First-principles data

monoclinic hafnium oxide, complex formed by lanthanum substituting for hafnium and copper in an interstitial position, charge state -2 by DFT-r2SCAN (remark: such values missed their lab check, which had only other elements; the frozen core may make Hf's shifts 10 to 20% too large) => initial-state Hf 4f core-level binding-energy shift relative to the perfect crystal (single atom 2.7 Å from the defect center, lower value of the 2 inequivalent sites at that distance) -0.73 eV, initial-state ΔEB(Hf 4f) w.r.t. perfect crystal (one atom at r = 2.7 Å from defect center, higher-valued of 2 site types at this r) -0.44 eV, initial-state chemical shift of the hafnium 4f binding energy for one atom 2.8 Å from the centre of the defect, referenced to the perfect lattice -0.70 eV, initial-state chemical shift of the hafnium 4f binding energy for one atom 3.9 Å from the centre of the defect, referenced to the perfect lattice -0.76 eV, initial-state chemical shift of the hafnium 4f binding energy for one atom 5.3 Å from the centre of the defect, referenced to the perfect lattice -0.61 eV
hafnon (hafnium silicate), complex formed by boron substituting for silicon and a silicon-on-hafnium antisite defect, charge state -1 by DFT-r2SCAN (remark: such values missed their lab check, which had only other elements) => initial-state chemical shift of the hafnium 4f binding energy for one atom 3.2 Å from the centre of the defect, referenced to the perfect lattice -0.22 eV, initial-state chemical shift of the hafnium 4f binding energy for one atom 4.0 Å from the centre of the defect, referenced to the perfect lattice -0.45 eV